Calculated properties

compound  space group  functional  result
monoclinic TlHgAuTe₂  P2/c  r²SCAN+rVV10  σ_abs/V for a small spherical nanoparticle in water at λ = 400–700 nm 11 μm²/μm³; σ_abs/V for a small spherical nanoparticle in water at λ = 700–1350 nm 3.2 μm²/μm³
Hf3CAs  Cmcm  DFT-r2SCAN  shortest Hf–C distance 2.26 angstrom; shortest Hf–As distance 2.70 angstrom
Zr2Co3Sn  P63/mmc  DFT-r2SCAN  DOS(EF) 0.51 per eV per atom
monoclinic CoTaTe₂  P2₁/c  r²SCAN+rVV10  unscreened plasma frequency 0.62 eV; rms electron group velocity at EF 1.38 ×10⁵ m/s; product of electrical resistivity ρ and carrier mean free path λ 191 ×10⁻¹⁶ Ω m²; min. plasma freq. 0.56 eV; maximum plasma energy ħω_p 0.65 eV; product of bulk resistivity and mean free path (ρ0λ) along the optimal axis 173 ×10⁻¹⁶ Ω m²